Simulation summary

Formula; Space group; Case; Method; Remark; Substitutional energy [eV]
MgLa2Cu4Si3; C222, no. 21; substitutional aluminum on the silicon site (5-fold site), 1 out of 9; N12; -; 1.02
WRh3; P6_3/mmc, no. 194; substitutional palladium on the tungsten site, 1 out of 6; DFT-LDA; doubtful: it includes the strain energy of another functional's geometry; 1.59
MgScCu2; Fm-3m, no. 225; substitutional tin on the magnesium site, 1 out of 8; HSE; -; -1.08
TiVCrMn; P4mm; W substituting for Mn, 1 in 8; r²SCAN; -; 0.73
Ba2LaTaO6; R-3, no. 148; substitutional magnesium on the barium site, 1 out of 6; mBEEF; doubtful: it includes the strain energy of another functional's geometry; 2.19
MgIn2; I4/mmm; Cd substituting for Mg, 1 in 9; PET-OMat-S (machine-learned potential); -; 0.19
Zr8C3N2; C2/m, no. 12; substitutional phosphorus on the carbon site (site 2 of 2), 1 out of 6; DFT-LDA; doubtful: it includes the strain energy of another functional's geometry; 0.53
W3Mo3RuIr; R3, no. 146; substitutional copper on the iridium site, 1 out of 4; PET-OMat-S (machine-learned potential); -; 1.23